copper (Fm-3m, cubic), free-standing (111) slab, 1.86 nm thick,, 9 monolayers / RPBE on rescaled r2SCAN geometries / density of states at the Fermi level 0.324 states/(eV atom)
TiSi2 (Fddd), randomly placed Ti vacancies, 2.9 per 100 lattice sites, or 9% of the Ti sites / DFT-PBEsol / density of states at the Fermi level 0.38 states/(eV atom)
Ir (Fm-3m), randomly placed interstitial N atoms, 12.0 per 100 lattice sites / r2SCAN on PBEsol geometries / density of states at the Fermi level 0.86 states/(eV atom)
molybdenum (Im-3m, cubic), freestanding NW (wire axis ∥ [100], D = 0.44 nm), 3 atoms per unit cell / DFT-r2SCAN (remark: partly reconstructed from the ideal cut; magnetic here, unlike the bulk, perhaps spuriously) / density of states at the Fermi level 0.359 states/(eV atom)